{"formula": "Mn₂MoF₇", "sg": "C2", "xc": "DFT (r2SCAN)", "weak magnetisation μ0M [mT]": 8.2}
{"formula": "Sr₂CrRuO₆", "sg": "P4/mcc", "xc": "r2SCAN+U", "weak magnetisation μ0M [mT]": 7.1}